DFT (r2SCAN) gives migration of the Cl_Te–V_Te pair in zinc-blende cadmium telluride (charge state +1) (remark: The lowest form's or the saddle's largest moves, in the smaller cell and then in HSE06, add up to over 0.8 Å, so HSE06's value is less sure; this method missed its lab check) a ΔE_m for three-dimensional migration of 1.57 eV.

DFT (r2SCAN) gives the (210) surface of Na4OI2 (I4/mmm) (ending in Na4OI2 over Na4OI2) a surface energy σ of 0.38 J m-2.